r2SCAN predicts that orthorhombic BiInWO6 (No. 33) has an E_form of -1.94 eV/atom.
r2SCAN predicts that Zr4TiSi3 (I4/mcm) has an E_form of -0.84 eV/atom.
HSE06+D3 gives PtSn3S8 (P4332) an E_form of -0.51 eV/atom.
r2SCAN+rVV10 gives monoclinic NaInSb4 (No. 5) an E_form of -0.18 eV/atom.
r2SCAN+U predicts that orthorhombic copper niobate (No. 60) has an E_form of -2.51 eV/atom.
r2SCAN gives rhombohedral CrSi12As6 (No. 148) an E_form of 0.22 eV/atom.
HSE06 predicts that CuGaGeTe4 (I-4) has an E_form of -0.27 eV/atom.
r2SCAN predicts that tetragonal Ta2VRe2 (No. 123) has an E_form of -0.43 eV/atom.